DFT results

| crystal | case | functional | remark | result |
|---|---|---|---|---|
| gaseous MoClBr4⁺ | singlet, cation of: tetrabromochloromolybdenum | ωB97X-D3(BJ) | a ground state's spin is unsure | net Hirshfeld charge on the Mo atom 0.66 e; net Hirshfeld charge on the Cl atom -0.01 e; algebraically smallest Hirshfeld charge of an individual bromine atom 0.06 e; most positive bromine Hirshfeld atomic charge 0.17 e |
| gaseous MoO2 | name: molybdenum dioxide | ωB97X-D3(BJ) | - | net Hirshfeld charge on the Mo atom 0.78 e; q_Hirshfeld per O atom -0.39 e; spin population (Hirshfeld) of the molybdenum atom 1.86; Hirshfeld spin population per O atom 0.07 |
| gaseous MoCl | name: molybdenum monochloride | ωB97X-D3(BJ) | - | net Hirshfeld charge on the Mo atom 0.32 e; net Hirshfeld charge on the Cl atom -0.32 e; spin population (Hirshfeld) of the molybdenum atom 4.85; spin population (Hirshfeld) of the chlorine atom 0.15 |
| gaseous Mo(EtCp)(CO)⁺ | triplet, cation of: carbonyl(ethylcyclopentadienyl)molybdenum | ωB97X-D3(BJ) | - | net Hirshfeld charge on the Mo atom 0.59 e; EtCp ligand charge (Hirshfeld) 0.38 e; total Hirshfeld charge of the carbon monoxide ligand 0.03 e; spin population (Hirshfeld) of the molybdenum atom 1.68; Hirshfeld spin population on the ethylcyclopentadienyl ligand 0.20; Hirshfeld spin population of the CO ligand 0.13 |
| gaseous MoCpF | name: (cyclopentadienyl)fluoromolybdenum | ωB97X-D3(BJ) | - | net Hirshfeld charge on the Mo atom 0.50 e; Hirshfeld fragment charge of Cp -0.19 e; net Hirshfeld charge on the F atom -0.31 e; spin population (Hirshfeld) of the molybdenum atom 1.74; Hirshfeld spin density on the cyclopentadienyl ligand 0.22; spin population (Hirshfeld) of the fluorine atom 0.04 |
| gaseous Mo(NtBu)Br2 | name: dibromo(tert-butylimido)molybdenum | ωB97X-D3(BJ) | - | net Hirshfeld charge on the Mo atom 0.55 e; net charge on the tert-butylimido ligand from Hirshfeld population analysis -0.05 e; q_Hirshfeld per Br atom -0.25 e; spin population (Hirshfeld) of the molybdenum atom 1.92; Hirshfeld spin population on the NtBu ligand -0.11; Hirshfeld spin population per Br atom 0.09 |
| gaseous Mo(allyl)(CO) | name: (allyl)(carbonyl)molybdenum | ωB97X-D3(BJ) | a ground state's spin is unsure | net Hirshfeld charge on the Mo atom 0.53 e; Hirshfeld charge on the C3H5 (allyl) ligand -0.24 e; total Hirshfeld charge of the carbon monoxide ligand -0.29 e; spin population (Hirshfeld) of the molybdenum atom 0.92; Hirshfeld spin population on the allyl ligand 0.12; Hirshfeld spin population of the CO ligand -0.03 |
| gaseous MoMe3⁻ | quintet, anion of: trimethylmolybdenum | ωB97X-D3(BJ) | a ground state's spin is unsure | net Hirshfeld charge on the Mo atom 0.29 e; lowest sum of Hirshfeld atomic charges over one CH3 ligand -0.47 e; most positive Hirshfeld ligand charge q(CH3) -0.40 e; spin population (Hirshfeld) of the molybdenum atom 3.62; lowest net spin Nα − Nβ on one Me ligand (Hirshfeld partitioning) 0.12; maximum Hirshfeld spin on an individual methyl ligand 0.13 |
| gaseous MoMeCl4⁺ | triplet, rearranged, cation of: tetrachloro(methyl)molybdenum | ωB97X-D3(BJ) | - | net Hirshfeld charge on the Mo atom 0.69 e; algebraically smallest Hirshfeld charge of an individual chlorine atom -0.04 e; most positive chlorine Hirshfeld atomic charge 0.17 e; spin population (Hirshfeld) of the molybdenum atom 1.54; lowest Hirshfeld atomic spin density among the Cl atoms 0.06; most positive spin population of an individual chlorine atom from Hirshfeld analysis 0.14 |
| gaseous MoOS⁻ | quartet, anion of: oxosulfidomolybdenum | ωB97X-D3(BJ) | - | net Hirshfeld charge on the Mo atom 0.15 e; net Hirshfeld charge on the O atom -0.50 e; net Hirshfeld charge on the S atom -0.65 e; spin population (Hirshfeld) of the molybdenum atom 2.93; spin population (Hirshfeld) of the oxygen atom 0.03; spin population (Hirshfeld) of the sulfur atom 0.04 |
| gaseous MoCl5(SMe)⁺ | doublet, rearranged, cation of: pentachloro(methanethiolato)molybdenum | ωB97X-D3(BJ) | - | net Hirshfeld charge on the Mo atom 0.63 e; algebraically smallest Hirshfeld charge of an individual chlorine atom -0.09 e; most positive chlorine Hirshfeld atomic charge 0.14 e; spin population (Hirshfeld) of the molybdenum atom 0.79; lowest Hirshfeld atomic spin density among the Cl atoms -0.01; most positive spin population of an individual chlorine atom from Hirshfeld analysis 0.08 |
| gaseous MoCp2F2 | name: bis(cyclopentadienyl)difluoromolybdenum | ωB97X-D3(BJ) | - | net Hirshfeld charge on the Mo atom 0.60 e; Hirshfeld group charge q(Cp) per ligand 0.05 e; q_Hirshfeld per F atom -0.35 e |